Computed values

When Bi1 Ce1 Pt1 (210) (space group F$\bar{4}$3m, No. 216) is calculated with r2SCAN meta-GGA, the E$_{surf}$ is 0.99 J/m2. When Hf2Hg (space group I4/mmm) is calculated with r²SCAN+rVV10, the magnetic moment per atom is 0.00 μ_B/atom.